Computed values

CaFeP2O7 [P-1], P-site Ge (site 1 of 2), on 1 of 8 sublattice sites by DFT (PBEsol) -> substitution energy E_sub 2.29 eV
Cu (copper), Pd substitutional, on 1 of 27 sublattice sites by PET-MAD-S 1.6 (machine-learned potential) -> substitution energy E_sub -0.35 eV
Mg3SSeTe [P3m1], Mg-site Sb (next to 1 S and 3 Se), on 1 of 12 sublattice sites by SCAN (remark: doubtful: it includes the strain energy of another functional's geometry) -> substitution energy E_sub 4.27 eV
SnGe4SeTe4 [Cm], Bi substituting for Te (site 1 of 4), 1 in 12 by MACE-MPA-0 (machine-learned potential) -> substitution energy E_sub 0.90 eV
CdTeMoO6 [P-421m], Cd-site Cu, on 1 of 4 sublattice sites by PBE+D3(BJ) -> substitution energy E_sub 2.30 eV
Hf4C3N [Pm-3m], Hf-site Ta (next to 6 C), on 1 of 16 sublattice sites by rSCAN (remark: doubtful: it includes the strain energy of another functional's geometry) -> substitution energy E_sub 0.67 eV
Hf3AlN [Cmcm], N-site O, on 1 of 6 sublattice sites by MACE-MPA-0 (machine-learned potential) -> substitution energy E_sub -1.41 eV
MoRu7 [Cmm2], Pb substituting for Mo, 1 in 4 by DFT (PBEsol) -> substitution energy E_sub 2.07 eV
TaW3Si8 [P4/mmm], W-site Nb (site 2 of 2), on 1 of 6 sublattice sites by optB88-vdW (remark: doubtful: it includes the strain energy of another functional's geometry) -> substitution energy E_sub -0.46 eV
ordered In0.5Ga0.5AlO3 [R3], Ga-site Zn, on 1 of 4 sublattice sites by DFT-LDA (remark: doubtful: it includes the strain energy of another functional's geometry) -> substitution energy E_sub 2.88 eV
PbSnSSe [R3m], Sn-site Bi, on 1 of 7 sublattice sites by PET-MAD-S 1.6 (machine-learned potential) -> substitution energy E_sub 0.43 eV
ordered Rb0.5K0.5Cl [P4/mmm], K-site Cu, on 1 of 8 sublattice sites by SevenNet-0 (machine-learned potential) -> substitution energy E_sub 3.60 eV
InCu7O4 [P2/m], O-site N (4-fold site), on 1 of 8 sublattice sites by SevenNet-l3i5 (machine-learned potential) -> substitution energy E_sub 2.48 eV
ordered Ta0.5Nb0.5WS4 [Pmm2], W-site Mo (site 2 of 2), on 1 of 4 sublattice sites by rev-vdW-DF2 (remark: doubtful: it includes the strain energy of another functional's geometry) -> substitution energy E_sub -0.09 eV
ordered Ga0.5Al0.5Sb [P-4m2], Sb-site Se, on 1 of 16 sublattice sites by DFT (PBEsol) -> substitution energy E_sub -0.40 eV
SnSi5 [P2/m], Sb substituting for Sn, 1 in 4 by RPBE (remark: doubtful: it includes the strain energy of another functional's geometry) -> substitution energy E_sub 0.43 eV